Simulation summary

We ran r²SCAN on an In atom (with a share of the trapped electrons; neighbours O at 2.08, 2.14, 2.26, 2.31 and 2.51 Å; nearest metal Zn at 2.89 Å; 1.88 Å from the defect) at an O vacancy (charge 0; the missing O was bonded to 2 In and 2 Zn; nearest metals Zn at 1.5 Å, Zn at 1.9 Å, In at 1.9 Å, In at 2.4 Å and Ga at 3.5 Å) in amorphous InGaZnO4 (cooled at 270 K/ps) (remark: such values missed their lab check, which had only other elements; a learned potential made the glass) and found that its quadrupole coupling C_Q of ¹¹⁵In is 310 MHz and its field-gradient asymmetry η is 0.65.

We ran HSE06 on r2SCAN geometries on an In atom (bonded to 6 O; 3.12 Å from the defect) at interstitial H (charge -1; as H on metal; nearest metals Zn at 1.7 Å, Zn at 1.8 Å, In at 2.8 Å, Zn at 2.9 Å and Zn at 3.1 Å) in amorphous InZnO_x (In/Zn = 1/1) (remark: such values missed their lab check, which had only other elements; a learned potential made the glass; usually not the lowest form at this charge) and found that its quadrupole coupling C_Q of ¹¹⁵In is 239 MHz.

When an In atom (bonded to 6 O; 3.42 Å from the defect) at an O vacancy holding two H (charge 0; as two H on metals; the missing O was bonded to 2 In and 2 Zn; nearest metals Zn at 2.1 Å, Zn at 2.2 Å, In at 2.2 Å, In at 2.5 Å and Zn at 3.5 Å) in amorphous indium gallium zinc oxide with an atomic ratio of In:Ga:Zn = 1:1:2 is calculated with HSE06 on r2SCAN geometries (remark: such values missed their lab check, which had only other elements; a learned potential made the glass), the quadrupole coupling C_Q of ¹¹⁵In is -129 MHz.

When an In atom (with a share of the trapped electrons; neighbours O at 2.07, 2.08 and 2.20 Å; nearest metal Zn at 3.06 Å; 2.7 Å from the defect) at interstitial H (charge -1; as a hydroxyl; nearest metals In at 2.6 Å, In at 2.6 Å, In at 2.6 Å, In at 2.7 Å and In at 3.4 Å) in amorphous indium gallium zinc oxide with an atomic ratio of In:Ga:Zn = 10:1:1 is calculated with r²SCAN (remark: such values missed their lab check, which had only other elements; a learned potential made the glass; it may ionize in a larger cell; metals trap two of the electrons, and in HSE06 such forms are almost never as stable as charge +1), the quadrupole coupling C_Q of ¹¹⁵In is 245 MHz and the field-gradient asymmetry η is 0.48.

When an In atom (bonded to 5 O; 2.26 Å from the defect) at an O vacancy holding two H (charge +2; as one H on metal and a hydroxyl; the missing O was bonded to 3 In; nearest metals In at 2.0 Å, In at 2.2 Å, In at 2.2 Å, Ga at 3.0 Å and Zn at 3.1 Å) in amorphous In-Ga-Zn oxide (In:Ga:Zn = 4:2:3) is calculated with HSE06 on r2SCAN geometries (remark: such values missed their lab check, which had only other elements; a learned potential made the glass), the quadrupole coupling C_Q of ¹¹⁵In is 207 MHz.

When an In atom (bonded to 6 O; 3.55 Å from the defect) at an O vacancy (charge 0; the missing O was bonded to 2 In and 1 Ga; nearest metals In at 1.5 Å, In at 1.8 Å, Ga at 1.9 Å, Ga at 3.5 Å and In at 3.6 Å) in amorphous InGaO_x (In/Ga = 2/1) is calculated with LAK on r2SCAN geometries (remark: such values missed their lab check, which had only other elements; a learned potential made the glass), the quadrupole coupling C_Q of ¹¹⁵In is -188 MHz.

When an In atom (bonded to 5 O; to 4 O without the defect; 3.90 Å from the defect) at an O vacancy holding one H (charge +1; as H on metal; the missing O was bonded to 4 In; nearest metals In at 2.0 Å, In at 2.2 Å, In at 2.8 Å, In at 3.0 Å and In at 3.6 Å) in amorphous InZnO_x (In/Zn = 5/1) is calculated with r²SCAN (remark: such values missed their lab check, which had only other elements; a learned potential made the glass), the quadrupole coupling C_Q of ¹¹⁵In is 119 MHz and the field-gradient asymmetry η is 0.56.

We ran r²SCAN on an In atom (bonded to 6 O; 2.58 Å from the defect) at interstitial H (charge +1; as a hydroxyl; nearest metals Zn at 2.2 Å, Zn at 2.5 Å, In at 2.6 Å, In at 2.7 Å and Ga at 2.9 Å) in amorphous indium gallium zinc oxide with an atomic ratio of In:Ga:Zn = 5:1:6 (remark: such values missed their lab check, which had only other elements; a learned potential made the glass) and found that its quadrupole coupling C_Q of ¹¹⁵In is -188 MHz and its field-gradient asymmetry η is 0.31.

When an In atom (bonded to 4 O; to 5 O without the defect; 3.29 Å from the defect) at interstitial H (charge +1; as a hydroxyl; nearest metals In at 2.7 Å, In at 2.8 Å, In at 3.1 Å, In at 3.2 Å and In at 3.2 Å) in a-In2O3 is calculated with r²SCAN (remark: such values missed their lab check, which had only other elements; a learned potential made the glass; includes a lasting rearrangement of the glass), the quadrupole coupling C_Q of ¹¹⁵In is -230 MHz and the field-gradient asymmetry η is 0.57.

We ran LAK on r2SCAN geometries on an In atom (bonded to 4 O; to 5 O without the defect; 2.16 Å from the defect) at an O vacancy holding two H (charge +2; as one H on metal and a hydroxyl; the missing O was bonded to 3 In and 1 Zn; nearest metals Zn at 2.1 Å, In at 2.1 Å, In at 2.2 Å, In at 2.7 Å and Zn at 2.8 Å) in amorphous InZnO_x (In/Zn = 1/3) (remark: such values missed their lab check, which had only other elements; a learned potential made the glass) and found that its quadrupole coupling C_Q of ¹¹⁵In is -273 MHz.

When an In atom (bonded to 5 O; to 6 O without the defect; 2.06 Å from the defect) at an O vacancy (charge +2; the missing O was bonded to 2 In, 1 Ga and 1 Zn; nearest metals In at 2.1 Å, In at 2.3 Å, Ga at 2.4 Å, Zn at 2.9 Å and Ga at 3.3 Å) in amorphous indium gallium zinc oxide with an atomic ratio of In:Ga:Zn = 3:1:2 is calculated with LAK on r2SCAN geometries (remark: such values missed their lab check, which had only other elements; a learned potential made the glass; includes a lasting rearrangement of the glass), the quadrupole coupling C_Q of ¹¹⁵In is 220 MHz.

We ran HSE06 on r2SCAN geometries on an In atom (neighbours O at 2.05, 2.10, 2.10, 2.14 and 2.26 Å; nearest metal In at 3.07 Å; 2.22 Å from the defect) at an O vacancy (charge +2; the missing O was bonded to 3 In and 1 Zn; nearest metals In at 2.2 Å, In at 2.2 Å, In at 2.4 Å, Zn at 2.9 Å and In at 3.6 Å) in amorphous indium gallium zinc oxide with an atomic ratio of In:Ga:Zn = 2:1:1 (remark: such values missed their lab check, which had only other elements; a learned potential made the glass; includes a lasting rearrangement of the glass) and found that its quadrupole coupling C_Q of ¹¹⁵In is 488 MHz and its field-gradient asymmetry η is 0.40.

When an In atom (bonded to 6 O; 3.22 Å from the defect) at interstitial H (charge -1; as a hydroxyl; nearest metals In at 2.5 Å, In at 2.5 Å, In at 2.8 Å, In at 3.0 Å and In at 3.1 Å) in amorphous InGaO_x (In/Ga = 3/1) is calculated with LAK on r2SCAN geometries (remark: such values missed their lab check, which had only other elements; a learned potential made the glass; it may ionize in a larger cell; metals trap two of the electrons, and in HSE06 such forms are almost never as stable as charge +1; includes a lasting rearrangement of the glass), the quadrupole coupling C_Q of ¹¹⁵In is 269 MHz.

When an In atom (bonded to 6 O; 2.26 Å from the defect) at an O vacancy holding one H (charge +1; as H on metal; the missing O was bonded to 3 In and 1 Zn; nearest metals Zn at 2.2 Å, In at 2.2 Å, In at 2.3 Å, In at 2.3 Å and Zn at 3.4 Å) in amorphous InZnO_x (In/Zn = 2/1) is calculated with LAK on r2SCAN geometries (remark: such values missed their lab check, which had only other elements; a learned potential made the glass), the quadrupole coupling C_Q of ¹¹⁵In is 258 MHz.

We ran HSE06 on r2SCAN geometries on an In atom (bonded to 6 O; 3.87 Å from the defect) at an O vacancy (charge +2; the missing O was bonded to 2 In and 1 Ga; nearest metals Ga at 2.5 Å, In at 2.5 Å, In at 2.6 Å, Ga at 2.7 Å and In at 3.4 Å) in amorphous InGaO_x (In/Ga = 1/1) (remark: such values missed their lab check, which had only other elements; a learned potential made the glass) and found that its quadrupole coupling C_Q of ¹¹⁵In is 99 MHz.

When an In atom (bonded to 5 O; 3.45 Å from the defect) at an O vacancy holding one H (charge -1; as H on metal; the missing O was bonded to 2 In and 2 Ga; nearest metals Ga at 2.0 Å, In at 2.1 Å, In at 2.2 Å, Ga at 2.2 Å and In at 3.5 Å) in amorphous In-Ga-Zn oxide (In:Ga:Zn = 3:2:1) is calculated with LAK on r2SCAN geometries (remark: such values missed their lab check, which had only other elements; a learned potential made the glass; metals trap two of the electrons, and in HSE06 such forms are almost never as stable as charge +1), the quadrupole coupling C_Q of ¹¹⁵In is -91 MHz.